According to G0W0 with the Bethe-Salpeter equation (from r2SCAN), MgZr2O5 (Cmcm) (remark: estimated for the indirect exciton, with the direct one at 6.02 eV) has a theoretical optical band gap (G0W0-BSE) of 5.90 eV.
According to HSE06 hybrid DFT, BiScSe₃ (No. 62) has a theoretical minimum direct band gap of 1.82 eV and a theoretical electronic band gap Eg with SOC included of 1.32 eV.